First-principles data

Calculations on tetragonal ordered Sn₀.₈Ge₀.₂O [P4/n] with r²SCAN yield a magnetic moment of 0.0 μB/atom.

Calculations on an isolated O solute atom in triclinic Sc₄Ta₂C₅ [P1] with r²SCAN yield a heat of solution of O on C's site of -6.44 eV, a heat of solution of O on C's site at saturation of 0.31 eV and a change of volume by one atom of O on C's site of -3.4 Å³.

Calculations on trigonal Ir₂Pt₂Cu [P3̄m1] with LDA yield a density of 20.23 g/cm³, an energy above competing phases of 92 meV/atom and a states at Fermi level of 0.86 per eV per atom.

Calculations on tetragonal AgCd₂AlTe₄ [I4̄2m] with r²SCAN+rVV10 yield a density of 5.58 g/cm³, an energy above competing phases of 1 meV/atom and a cohesive energy of 2.91 eV/atom.